Computed values

We ran N12 on the (10-10) Cu1 Pt3 surface [R-3m] (film 6.3 angstroms in thickness) and found that its calculated band-gap energy is 0.00 eV.
We ran PET-OMAD-S (machine-learned potential) on Ag4 La1 Si2 [P2/m] and found that its average volume per atom is 18.4 A^3/atom.